Simulation summary

Calculations on the (010) surface plane of Ni4Ca4Ge3 (Cmcm) (no spin) with r2SCAN yield a surface energy of 0.9 J/m2.
Calculations on SnCoY (Pnma) with r2SCAN yield an energy of the cheapest swap of two unlike atoms of 1.51 eV.
Calculations on HgAg2GeS4 (Pc) with r2SCAN+rVV10 yield a volume of 23 Å³/atom.
With r2SCAN, we obtain for HgGa2O4 (Fd-3m) a shear modulus of 50 GPa and a Young's modulus of 137 GPa.